Computed values

crystal; space group; method; result
Sr2Ni2Ga3; C2/m; r2SCAN; "elastic constant C44 58.3 GPa; elastic constant C55 30.1 GPa; elastic constant C66 24.9 GPa; elastic constant C15 -12.1 GPa; elastic constant C25 2.5 GPa; elastic constant C35 21.9 GPa"
Cr2SnTeO8; Cmmm; r²SCAN+U; "slope of Eg versus pressure 15.7 meV/GPa; computed volume deformation potential of the band gap aV -3.32 eV; computed derivative of the smallest direct gap with respect to ln V -3.30 eV; logarithmic volume derivative of the magnetic moment 0.15; bulk modulus under hydrostatic loading 212 GPa"
Sr₂Zn₆Si₃; No. 189; r2SCAN; "average net Bader charge per Sr atom 1.36 e; average net Bader charge per Zn atom -0.02 e; average net Bader charge per Si atom -0.87 e"
CoAl₁₂; No. 204; r2SCAN; "volume-normalized absorption cross section of a small nanosphere in water (400–700 nm) 5.8 μm²/μm³; volume-normalized absorption cross section of a small nanosphere in water (700–1350 nm) 1.9 μm²/μm³"
HgWO3F2; P21/m; r2SCAN; computed band gap 3.69 eV
La3Ni2Ga7; R-3m; r2SCAN; "reflectivity at 450 nm 56 %; reflectivity at 550 nm 60 %; reflectivity at 633 nm 59 %; reflectivity at 650 nm 59 %"
Ba₂OBr₂; No. 72; r²SCAN+rVV10; "electron DOS effective mass 0.59 m_0; effective DOS Nc (T = 300 K) 1.1e+19 per cm³; CB1–CB2 separation 0.85 eV; valence-band hole effective mass 3.6 m_0; effective hole mass for density of states calculations 6.4 m_0; effective density of states in the valence band at 300 K 4e+20 per cm³"
CrMnGaC; No. 160; r2SCAN; electronic DOS at the Fermi energy 0.29 per eV per atom
SrYAgSe3; Pnma; r²SCAN with spin–orbit coupling; "valence-band spin splitting Δv 0.00 meV; valence-band spin-splitting strength αv 0.00 eV Å; conduction-band spin splitting 0.00 meV; spin-splitting strength α in the conduction band 0.00 eV Å"
Cs₂KNpO₅; No. 71; r2SCAN; "computed direct band gap 1.31 eV; bandgap calculated with spin–orbit coupling (SOC) 0.90 eV"
Na₂MgHfTe₄; No. 10; HSE06; "computed direct band gap 0.89 eV; bandgap calculated with spin–orbit coupling (SOC) 0.58 eV; computed minimum vertical band gap in the presence of SOC 0.58 eV"
NiCu₃; No. 187; r2SCAN; "logarithmic volume derivative of the magnetic moment 3.33; bulk modulus under hydrostatic loading 176 GPa"
MgRh₂Ga₃; No. 65; r2SCAN; "Rh–Ga nearest-neighbor distance 2.52 Å; Mg–Rh nearest-neighbor distance 2.74 Å"
Zn₂CoF₆; No. 146; r²SCAN+U; "average net Bader charge per Zn atom 1.52 e; average net Bader charge per Co atom 1.56 e; average net Bader charge per F atom -0.77 e"
Sr₃MgP; No. 221; r²SCAN+rVV10; volume 41.0 Å³/atom
Cs₈SI₃Cl₃; No. 166; r²SCAN+rVV10; "number of electrons in occupied 5p states per Cs atom 6.0; centre of gravity of the occupied Cs 5p states with respect to the top of the valence band -8.41 eV; number of electrons in occupied 3p states per S atom 5.4; centre of gravity of the occupied S 3p states with respect to the top of the valence band -0.05 eV; number of electrons in occupied 5p states per I atom 5.8; centre of gravity of the occupied I 5p states with respect to the top of the valence band -1.98 eV"